Calculated properties

Mg<sub>6</sub>AuGa<sub>5</sub> [Cmmm] was studied in DFT-r2SCAN, where its real part ε<sub>1</sub> of the complex permittivity for 633 nm light equals -26 and its Im(ε) at 633 nm equals 4.9.

Within DFT-r2SCAN, AgIn3Sn2S8 [R3m] is found to have a ħω_p of 0.55 eV, a √⟨v_F²⟩ of 2.33 ×10⁵ m/s, a ρ<sub>0</sub> × λ of 399 ×10⁻¹⁶ Ω m², a smallest intraband plasma frequency of 0.40 eV, a largest principal plasma frequency of 0.62 eV and a ρλ product along the best axis of 314 ×10⁻¹⁶ Ω m².